HSE06-D3(BJ)//r2SCAN+rVV10 run on amorphous SiO₂ surface with an OH density of 4.1 nm⁻², full inhibitor layer of (dimethylamino)trimethylsilane (bound by SiMe3(NMe2) + H* → SiC3H9* + C2H7N), 1.45 nm² supercell, coverage of 2.8 molecules/nm² (remark: r2SCAN+rVV10 missed its lab check on layers' densities and losses; one patch of a glass that a learned potential made; the slab has a lower form) finished: layer-averaged reaction energy per molecule = -0.95 eV, ΔEr of re-attaching the weakest-held molecule = -0.68 eV
HSE06-D3(BJ)//r2SCAN+rVV10 run on amorphous WO₃ with 4.1 OH/nm² (model of the native oxide on W), full inhibitor layer of bis(dimethylamino)dimethylsilane (bound by SiMe2(NMe2)2 + 2 H* → SiC4H13N* + C2H7N), 1.46 nm² supercell, coverage of 2.0 molecules/nm² (remark: r2SCAN+rVV10 missed its lab check on layers' densities and losses; one patch of a glass that a learned potential made; the first product reacted further) finished: layer-averaged reaction energy per molecule = -1.34 eV, ΔEr of re-attaching the weakest-held molecule = -0.78 eV
ωB97M-V//r2SCAN+rVV10 run on amorphous HfO₂ surface with an OH density of 6.7 nm⁻², full inhibitor layer of isopropanol (bound by iPrOH + OH* → C3H7O* + H2O), 1.19 nm² supercell, coverage of 5.0 molecules/nm² (remark: r2SCAN+rVV10 missed its lab check on layers' densities and losses; one patch of a glass that a learned potential made; the full layer is unfavourable at 200 °C and 100 Pa) finished: layer-averaged reaction energy per molecule = -0.11 eV, ΔEr of re-attaching the weakest-held molecule = 0.08 eV
RPBE//r2SCAN+rVV10 run on bare TiN(100), full inhibitor layer of thiophene (bound by thiophene → C4H3S* + ½ H2), 1.78 nm² cell, 3.9 molecules per nm² (remark: r2SCAN+rVV10 missed its lab check on layers' densities and losses; its electronic state is in doubt; this layer may not form) finished: layer-averaged reaction energy per molecule = 0.73 eV, ΔEr of re-attaching the weakest-held molecule = 1.04 eV
optB88-vdW//r2SCAN+rVV10 run on bare Co(0001), full inhibitor layer of butylphosphonic acid (bound by BuPO3H2 → PC4H10O3* + ½ H2), 1.47 nm² cell, 5.4 molecules per nm² (remark: r2SCAN+rVV10 missed its lab check on layers' densities and losses) finished: layer-averaged reaction energy per molecule = -1.99 eV, ΔEr of re-attaching the weakest-held molecule = -1.92 eV
HSE06-D3(BJ)//r2SCAN+rVV10 run on amorphous Si₃N₄ functionalized with fluorine at 4.3 atoms/nm² and NH at 4.3 groups/nm², full inhibitor layer of butanethiol (bound by BuSH → C4H9S* + H*, opening a bond of the surface), 1.16 nm² supercell, coverage of 1.7 molecules/nm² (remark: r2SCAN+rVV10 missed its lab check on layers' densities and losses; one patch of a glass that a learned potential made; sensitive to the site; the slab has a lower form; this layer may not form) finished: layer-averaged reaction energy per molecule = -1.48 eV, ΔEr of re-attaching the weakest-held molecule = -1.19 eV
optB88-vdW//r2SCAN+rVV10 run on bare Pt(111) surface, full inhibitor layer of pyridine (bound by pyridine → C5H4N* + ½ H2), 1.67 nm² supercell, coverage of 4.2 molecules/nm² (remark: r2SCAN+rVV10 missed its lab check on layers' densities and losses) finished: layer-averaged reaction energy per molecule = -1.08 eV, ΔEr of re-attaching the weakest-held molecule = -0.80 eV
ωB97M-V//r2SCAN+rVV10 run on amorphous TiO₂ surface with an OH density of 4.1 nm⁻², full inhibitor layer of (dimethylamino)trimethylsilane (bound by SiMe3(NMe2) + H* → SiC3H9* + C2H7N), 1.46 nm² supercell, coverage of 3.4 molecules/nm² (remark: r2SCAN+rVV10 missed its lab check on layers' densities and losses; one patch of a glass that a learned potential made) finished: layer-averaged reaction energy per molecule = -1.06 eV, ΔEr of re-attaching the weakest-held molecule = -1.02 eV
rev-vdW-DF2//r2SCAN+rVV10 run on bare Ru(0001) surface, full inhibitor layer of CF3COOH (bound by CF3COOH → C2O2F3* + ½ H2), 1.57 nm² supercell, coverage of 6.3 molecules/nm² (remark: r2SCAN+rVV10 missed its lab check on layers' densities and losses) finished: layer-averaged reaction energy per molecule = -1.30 eV, ΔEr of re-attaching the weakest-held molecule = -0.24 eV
optB88-vdW//r2SCAN+rVV10 run on (OH + H)/Si(100)-(2×1) (1 OH and 1 H per dimer, all OH on the same side of the row), full inhibitor layer of (dimethylamino)trimethylsilane (bound by SiMe3(NMe2) + H* → SiC3H9* + C2H7N), 1.18 nm² supercell, coverage of 3.4 molecules/nm² (remark: r2SCAN+rVV10 missed its lab check on layers' densities and losses) finished: layer-averaged reaction energy per molecule = -0.97 eV, ΔEr of re-attaching the weakest-held molecule = -1.06 eV
rev-vdW-DF2//r2SCAN+rVV10 run on bare Mo(110) surface, full inhibitor layer of benzaldehyde (bound by benzaldehyde → C7H5O* + ½ H2), 1.54 nm² supercell, coverage of 2.0 molecules/nm² (remark: r2SCAN+rVV10 missed its lab check on layers' densities and losses) finished: layer-averaged reaction energy per molecule = -3.56 eV, ΔEr of re-attaching the weakest-held molecule = -3.66 eV
rev-vdW-DF2//r2SCAN+rVV10 run on amorphous Al₂O₃ surface with an OH density of 7.2 nm⁻², full inhibitor layer of 1-hexyne (bound by BuCCH + H* → C6H11*), 1.11 nm² supercell, coverage of 3.6 molecules/nm² (remark: r2SCAN+rVV10 missed its lab check on layers' densities and losses; one patch of a glass that a learned potential made; sensitive to the site; the slab has a lower form; this layer may not form) finished: layer-averaged reaction energy per molecule = -1.84 eV, ΔEr of re-attaching the weakest-held molecule = -1.72 eV
optB88-vdW//r2SCAN+rVV10 run on wz-CoO(0001) with 5.7 bridging OH nm⁻², as a model of the native oxide on cobalt, full inhibitor layer of acetic acid (bound by AcOH + OH* → C2H3O2* + H2O), 1.40 nm² supercell, coverage of 5.7 molecules/nm² (remark: r2SCAN+rVV10 missed its lab check on layers' densities and losses; this method nearly closes the oxide's gap) finished: layer-averaged reaction energy per molecule = -1.01 eV, ΔEr of re-attaching the weakest-held molecule = -1.00 eV
optB88-vdW//r2SCAN+rVV10 run on bare Cu(111) surface, full inhibitor layer of phenylphosphonic acid (bound by PhPO3H2 → PC6H6O3* + ½ H2), 1.48 nm² supercell, coverage of 4.7 molecules/nm² (remark: r2SCAN+rVV10 missed its lab check on layers' densities and losses) finished: layer-averaged reaction energy per molecule = -1.66 eV, ΔEr of re-attaching the weakest-held molecule = -1.50 eV
r2SCAN+rVV10 run on bare W(110) surface, full inhibitor layer of hexanethiol (bound by HexSH → C6H13S* + ½ H2), 1.48 nm² supercell, coverage of 6.1 molecules/nm² (remark: this method missed its lab check on layers' densities and losses) finished: layer-averaged reaction energy per molecule = -2.73 eV, ΔEr of re-attaching the weakest-held molecule = -2.61 eV
optB88-vdW//r2SCAN+rVV10 run on clean C54-TiSi₂(001), full inhibitor layer of butanethiol (bound by BuSH → C4H9S* + H*), 1.57 nm² supercell, coverage of 5.1 molecules/nm² (remark: r2SCAN+rVV10 missed its lab check on layers' densities and losses; the slab has a lower form) finished: layer-averaged reaction energy per molecule = -1.96 eV, ΔEr of re-attaching the weakest-held molecule = -1.49 eV